Calculated properties

[DFT (r2SCAN)] Cu₄K₃F₁₂ (space group P4/mmm, tetragonal): volume = 13.0 Å³/atom
[hybrid DFT (HSE06)] NaPF₆ (sodium hexafluorophosphate) (space group I4/m, tetragonal): calculated least direct gap = 9.87 eV
[r2SCAN+U] Ti₉O₁₁ (space group P1, triclinic): calculated least direct gap = 0.52 eV
[DFT (r2SCAN)] BeMn₃V₃Ge₂ (space group P6̄2m, hexagonal): shear modulus = 86 GPa, Young's modulus = 203 GPa
[hybrid DFT (HSE06)] CaPbF₆ (calcium hexafluoroplumbate) (space group Cmcm, orthorhombic): volume = 22.1 Å³/atom
[r2SCAN+rVV10] RbCsBr (space group P3m1, trigonal): formation energy = -1.28 eV/atom
[r2SCAN+D4] H2S (space group Pbcm): net magnetic moment = 0.00 μB/atom
[hybrid DFT (HSE06)] Ac₃Li₃P₄ (space group R3̄m, rhombohedral): calculated band gap = 0.77 eV